Simulation summary

1. the gas-phase reaction GeCp2 → GeCp + Cp: PBE0-D3(BJ) min. d(Ge-C) to the dissociating ligand, reactant structure 2.344 Å, longest Ge–C distance to the leaving group in the reactant 2.733 Å, summed Wiberg-Mayer bond order to the departing ligand 1.06, sum of Bader atomic charges over the leaving ligand in the reactant -0.45 e, vertical bond dissociation energy, electronic energy only 320 kJ/mol
2. gas-phase reaction Ge(allyl)Cl3 → GeCl3 + allyl: PBE0-D3(BJ) min. d(Ge-C) to the dissociating ligand, reactant structure 1.944 Å, longest Ge–C distance to the leaving group in the reactant 3.741 Å, summed Wiberg-Mayer bond order to the departing ligand 0.88, relaxed stretching force constant of the bond being broken 242 N/m, sum of Bader atomic charges over the leaving ligand in the reactant -0.22 e, vertical bond dissociation energy, electronic energy only 315 kJ/mol